compound, case, functional, remark, isotropic ²⁷Al hyperfine coupling a [MHz], axial ²⁷Al hyperfine coupling b (A∥ = a + 2b) [MHz]
corundum (aluminum oxide), "Pd replacing Al, charge -1, spin 1, about C3 symmetry, nucleus: Al with 6 O at 1.81 to 1.99 Å, 3.56 Å from the atom with the most spin, mean of 3 alike", PBEsol on HSE06 geometries, the isotropic part lacks core polarization, 2.03, 0.53
2H-aluminum nitride, "Ga replacing Al paired with Hf replacing Al, charge 0, spin 1/2, about C1 symmetry, nucleus: Al with 4 N at 1.90 to 1.92 Å, 2.97 Å from the atom with the most spin", r2SCAN on HSE06 geometries, the isotropic part lacks core polarization, 11.5, 8.18